First-principles data

HSE06+D3(BJ) predicts that the V_I^0 defect (next to 1 Zr) in CuI6Zr (C2) (periodic cell with 32 atoms) has a calculated widest band gap in the vicinity of the Fermi level of 1.321 eV, a calculated ε(lowest unoccupied) − ε(highest occupied) of 0.753 eV, a cell spin magnetic moment of 3 Bohr magnetons and a largest on-site spin moment of 0.400 Bohr magnetons.
r2SCAN gives the (1 1 0) surface plane of Hf3MnN (Cmcm) (12.4 Å thick layer) (remark: doubtful) a magnetic moment of 0.3 Bohr magnetons per atom.
LDA predicts that the (10-10) surface plane of MoSiV (P-62m) (23.0 Å thick layer) has an electronic DOS in a window of about ±0.2 eV centered on the Fermi energy of 0.630 states/eV per atom.
HSE06 gives the He_i^0 defect in Pd2Se3Sn (P-3) (pure-element reservoirs, 36-atom supercell) (remark: doubtful: it includes the strain energy of another functional's geometry) an energy of formation of 0.8 eV.
MACE-MPA-0 (machine-learned potential) gives the Bi_Sb defect in Ca6PdSb2 (P-62m) (1 of 6 replaced) a ΔE_sub of 0.4 eV.
r²SCAN+rVV10 gives tetragonal CoMoO6Sr2 a calculated bandgap energy of 0.0 eV.
PBEsol gives Cu2GeSnY2 (P3m1) a C33 of 127.0 GPa, a C44 of 74.04 GPa, a ν_H of 0.235, a polycrystalline longitudinal sound velocity of 4.961 km/s, a shear sound speed (polycrystalline) of 2.920 km/s and an elastic-constant Debye temperature T_D of 357.8 K.
r2SCAN predicts that Sr substituting for Zr (8-fold site) in Zr5Ge3 (P63/mcm) (1 in 20) has an electronic DOS in a window of about ±0.4 eV centered on the Fermi energy of 0.522 states/eV per atom.